Computed values

| Crystal | Space group | Case | Theory | Remark | Result |
|---|---|---|---|---|---|
| H<sub>2</sub>CdO<sub>2</sub> | - | 2D slab, in-plane ε<sub>xx</sub> = ε<sub>yy</sub> = -2% | r2SCAN | - | E<sub>strained</sub> − E<sub>unstrained</sub> 4.611 meV/atom; mean in-plane stress (σ<sub>xx</sub> + σ<sub>yy</sub>)/2 (negative in compression) -1.508 N/m |
| Sc2PbSnO6 | R3 | +6.75% shear strain between [1-100] and [11-20] | PBEsol | - | E<sub>strained</sub> − E<sub>unstrained</sub> 11.66 meV/atom; shear stress τ 4.266 GPa |
| tetragonal ordered PbS<sub>0.2</sub>Te<sub>0.8</sub> | I4/mmm | uniaxial [100] strain of +3% | PBE | - | E<sub>strained</sub> − E<sub>unstrained</sub> 4.337 meV/atom; uniaxial stress (tension positive) 1.384 GPa |
| trigonal Au<sub>3</sub>In<sub>2</sub> | P-3m1 | (0001) plane strained biaxially by -1.2% | PET-MAD-S 1.6 (machine-learned potential) | - | E<sub>strained</sub> − E<sub>unstrained</sub> 2.309 meV/atom; average in-plane stress (tensile positive) -1.419 GPa |
| tetragonal ordered Cs<sub>0.5</sub>K<sub>0.5</sub>HF<sub>2</sub> | I422 | (001) plane strained biaxially by +0.8% | PET-OMat-S+D3(BJ) (machine-learned potential) | - | E<sub>strained</sub> − E<sub>unstrained</sub> 0.322 meV/atom; average in-plane stress (tensile positive) 0.386 GPa |
| orthorhombic ordered Ga<sub>0.5</sub>Al<sub>0.5</sub>P | Pmn2<sub>1</sub> | (001) plane strained biaxially by -1.5% | GFN1-xTB (tight binding) | - | E<sub>strained</sub> − E<sub>unstrained</sub> 3.319 meV/atom; average in-plane stress (tensile positive) -1.653 GPa |
| orthorhombic ordered In<sub>0.5</sub>Ga<sub>0.5</sub>As<sub>0.5</sub>Sb<sub>0.5</sub> | Pmm2 | (100) plane strained biaxially by -0.8% | PBE | - | E<sub>strained</sub> − E<sub>unstrained</sub> 1.256 meV/atom; average in-plane stress (tensile positive) -0.836 GPa |
| full-Heusler TiFe<sub>2</sub>Sn | - | (001) plane strained biaxially by +0.5% | CHGNet 0.3.0 (machine-learned potential) | - | E<sub>strained</sub> − E<sub>unstrained</sub> 0.196 meV/atom; average in-plane stress (tensile positive) 0.273 GPa |
| orthorhombic Ag<sub>2</sub>SO<sub>4</sub> | - | (100) plane strained biaxially by -2% | PET-OMAD-S+D3(BJ) (machine-learned potential) | - | E<sub>strained</sub> − E<sub>unstrained</sub> 3.010 meV/atom; average in-plane stress (tensile positive) -1.851 GPa |
| monoclinic ordered Ba<sub>0.5</sub>Sr<sub>0.5</sub>TiO<sub>3</sub> | Cm | (001) plane strained biaxially by +2% | MACE-MPA-0+D3(BJ) (machine-learned potential) | - | E<sub>strained</sub> − E<sub>unstrained</sub> 5.025 meV/atom; average in-plane stress (tensile positive) 3.199 GPa |
| trigonal Ge<sub>3</sub>Br<sub>2</sub>I<sub>4</sub> | P-3m1 | (0001) plane strained biaxially by -1% | rev-vdW-DF2 | - | E<sub>strained</sub> − E<sub>unstrained</sub> 1.056 meV/atom; average in-plane stress (tensile positive) -0.482 GPa |
| trigonal Se | P3<sub>2</sub>21 | (0001) plane strained biaxially by -1% | r2SCAN+D3(BJ) | - | E<sub>strained</sub> − E<sub>unstrained</sub> 0.460 meV/atom; average in-plane stress (tensile positive) -0.206 GPa |
| monoclinic ordered Sn<sub>0.5</sub>Si<sub>0.5</sub>O<sub>2</sub> | P2 | (001) plane strained biaxially by -1% | PBE | - | E<sub>strained</sub> − E<sub>unstrained</sub> 0.689 meV/atom; average in-plane stress (tensile positive) -0.504 GPa |
| trigonal ordered In<sub>0.75</sub>Ga<sub>0.25</sub>Se<sub>0.75</sub>S<sub>0.25</sub> | P3m1 | (0001) plane strained biaxially by -0.8% | PET-OMat-S+D3(BJ) (machine-learned potential) | - | E<sub>strained</sub> − E<sub>unstrained</sub> 0.958 meV/atom; average in-plane stress (tensile positive) -0.727 GPa |
| monoclinic RuCo<sub>2</sub>NiSi<sub>8</sub> | Cm | +2.25% [001]/[010] shear strain | SevenNet-0 (machine-learned potential) | doubtful: it relaxed to a cell whose proportions differ from the given one's by over 8% | E<sub>strained</sub> − E<sub>unstrained</sub> 0.475 meV/atom; shear stress τ 0.481 GPa |
| tetragonal ordered Zr<sub>1.5</sub>Ti<sub>1.5</sub>InC | P-4m2 | (001) in-plane biaxial strain of +2.25%, no out-of-plane cell relaxation | MACE-MPA-0 (machine-learned potential) | - | E<sub>strained</sub> − E<sub>unstrained</sub> 16.42 meV/atom; average in-plane stress (tensile positive) 6.375 GPa |
| orthorhombic ordered Sn<sub>0.3</sub>Ge<sub>0.3</sub>Si<sub>0.4</sub> | Imm2 | (001) in-plane biaxial strain of +1.5%, no out-of-plane cell relaxation | MACE-MPA-0 (machine-learned potential) | - | E<sub>strained</sub> − E<sub>unstrained</sub> 4.387 meV/atom; average in-plane stress (tensile positive) 1.771 GPa |
| WO3 | Pm-3m | +0.5% biaxial strain in the (001) plane | PBEsol | - | E<sub>strained</sub> − E<sub>unstrained</sub> 1.314 meV/atom; average in-plane stress (tensile positive) 3.314 GPa |
| monoclinic ordered MgSn<sub>0.5</sub>Ge<sub>0.5</sub>N<sub>2</sub> | Pc | uniaxial [001] strain of +1% | PET-MAD-S 1.6 (machine-learned potential) | - | E<sub>strained</sub> − E<sub>unstrained</sub> 0.720 meV/atom; uniaxial stress (tension positive) 1.867 GPa |
| orthorhombic ordered Zr<sub>0.25</sub>Ti<sub>0.75</sub>Si | Pmmm | +2% axial strain along [100] at fixed cross-section | SevenNet-l3i5 (machine-learned potential) | - | E<sub>strained</sub> − E<sub>unstrained</sub> 2.403 meV/atom; uniaxial stress (tension positive) 2.397 GPa |
| Al4As3Sb | R3m | -1% biaxial strain in the (0001) plane | PBE+D3(BJ) | - | E<sub>strained</sub> − E<sub>unstrained</sub> 2.267 meV/atom; average in-plane stress (tensile positive) -1.514 GPa |
| BiSbSe3 | - | sheet, +2% uniaxial strain along a shortest lattice vector, other dimensions held | PBEsol | - | E<sub>strained</sub> − E<sub>unstrained</sub> 2.199 meV/atom; uniaxial stress as force per unit width (positive for tension) 1.340 N/m |
| NbMo2ReS8 | Imm2 | +0.75% biaxial strain in the (010) plane | PBE+D3(BJ) | - | E<sub>strained</sub> − E<sub>unstrained</sub> 1.505 meV/atom; average in-plane stress (tensile positive) 2.032 GPa |
| wurtzite ZnSe | P63mc | +2.4% biaxial strain in the (10-10) plane | PBE | - | E<sub>strained</sub> − E<sub>unstrained</sub> 8.374 meV/atom; average in-plane stress (tensile positive) 2.401 GPa |